Calculated properties

We ran r²SCAN on RaSr2RhO5 (Immm, No. 71) and found that its cell volume per atom is 15 A^3/atom.

We ran GFN1-xTB (tight binding) on NbWS4 (R3m, No. 160) (remark: doubtful: it relaxed to a cell whose proportions differ from the given one's by over 8%) and found that its cell volume per atom is 17 A^3/atom.